Compound	Space group	Theory	Result
Cl3 O6 Pr3 W1	P6₃/m	r2SCAN shifted to the HSE06 gap	n(E ⊥ c) at 589 nm 2.10; index of refraction for c-polarized light (589 nm) 2.19
Sc3N2S	P-3m1	r²SCAN	g(E_F) 0.20 per eV per atom
Ga1 La6 Te5	C2/m	r2SCAN+rVV10	mean Bader atomic volume of lanthanum 25.0 Å³; mean Bader atomic volume of gallium 38.1 Å³; mean Bader atomic volume of tellurium 42.9 Å³
K2 Li1 Pa1 Te4	P2/m	r2SCAN+rVV10	mean Bader atomic volume of potassium 22.4 Å³; mean Bader atomic volume of lithium 4.4 Å³; mean Bader atomic volume of protactinium 22.4 Å³; mean Bader atomic volume of tellurium 50.6 Å³
Ga2 S1 Se1	P3̄m1	r2SCAN+rVV10	effective mass of electrons 0.53 m_e
Ga1 In1 O2	R3̄m	r²SCAN	g(E_F) 0.017 per eV per atom
SrRu4As12	Im-3	r²SCAN	mean Bader atomic volume of strontium 17.6 Å³; mean Bader atomic volume of ruthenium 16.9 Å³; mean Bader atomic volume of arsenic 19.0 Å³
Pd5 Y2 Zn5	Pmmm	r²SCAN	optical reflectivity R at 450 nm 44 %; optical reflectivity R at 550 nm 57 %; optical reflectivity R at 633 nm 65 %; optical reflectivity R at 650 nm 66 %
Ba2 Rh1 Sb1	Amm2	r2SCAN+rVV10	mean imaginary part of the interband dielectric function from 800 to 2500 nm 9.5
Ca1 Fe1 O6 Pu1	P3̄1c	r2SCAN+U	magnitude of m_s(Fe) with SOC 3.96 Bohr magnetons; magnitude of m_s(Pu) with SOC 1.16 Bohr magnetons; total spin mag. moment incl. SO coupling 5.95 μB per formula unit
Al1 Ga5 Rh6	Immm	r²SCAN	cell volume per atom 13.5 Å³ per atom
Ga6 Mg1 Zn6	Immm	r²SCAN	average Bader charge of Mg 1.54 e; average Bader charge of Zn -0.02 e; average Bader charge of Ga -0.24 e
As2 Ni1 Pd2	Ibam	r²SCAN	color coordinate L* 81; colour parameter a* 1; CIE 1976 b* coordinate 1; chroma C* 2
Au1 Ga1 Mg1 Pd1	Pmmm	r²SCAN	g(E_F) 0.28 per eV per atom
Ti11Co4Al9	Cmmm	r²SCAN	3d orbital population per Ti atom (occupied states) 3.0; band center ε_3d − E_F of occupied Ti states -1.89 eV; 3d orbital population per Co atom (occupied states) 7.9; band center ε_3d − E_F of occupied Co states -2.44 eV; 3p orbital population per Al atom (occupied states) 2.5; band center ε_3p − E_F of occupied Al states -3.11 eV
Al3 Ti2 V1	Cmmm	r²SCAN	cell volume per atom 15.6 Å³ per atom
Al1 Cu1 Ge1 S4	I4̄	HSE	calculated smallest direct gap 3.18 eV; bandgap calculated with spin–orbit coupling (SOC) 2.96 eV
Al4 Co2 Ni1 Rh1	R3̄m	r²SCAN	modulus of rigidity 110 GPa; Young modulus 273 GPa; ν 0.24; ρ 6.61 g/cc; K 176 GPa; elastic anisotropy index Aᵁ 0.42
C₁₇H₁₅ClO₂	P2₁	r2SCAN + spin-orbit coupling	r2SCAN E_g w/ SOC 2.09 eV
CaCu6O8	Fm-3m	r²SCAN	3d orbital population per Cu atom (occupied states) 9.2; band center ε_3d − E_F of occupied Cu states -3.28 eV; 2p orbital population per O atom (occupied states) 5.1; band center ε_2p − E_F of occupied O states -3.93 eV
LiScPaS4	Imma	r²SCAN	Li-site V_zz -0.036 ×10²¹ V/m²; quadrupole asymmetry parameter for lithium 0.61; magnitude of C_Q(Li) 0.035 MHz; highest Li NQR frequency 0.018 MHz; Sc-site V_zz 0.41 ×10²¹ V/m²; quadrupole asymmetry parameter for scandium 0.14
Bi2 Ca1 Cu1	P4/nmm	r2SCAN+rVV10	Ca-site V_zz -0.21 ×10²¹ V/m²; quadrupole asymmetry parameter for calcium 0.00; magnitude of C_Q(Ca) 0.204 MHz; highest Ca NQR frequency 0.044 MHz; Cu-site V_zz 0.30 ×10²¹ V/m²; quadrupole asymmetry parameter for copper 0.00
Cr1 N6 Na3 Np2	C2/m	r2SCAN shifted to the HSE06 gap	n_∞ 2.84; optical permittivity ε_opt 8.05; index of refraction at 589 nm 3.44; optical birefringence (λ → ∞) 0.827; birefringence value (Δn) at λ = 589 nm 1.505; direct absorption edge (α = 1 μm⁻¹) 1.90 eV
Se1 Sn2 Te1	R3m	r2SCAN+rVV10	C11 51.1 GPa; C12 23.4 GPa; C13 17.3 GPa; C33 24.5 GPa; C44 12.7 GPa; C14 -4.9 GPa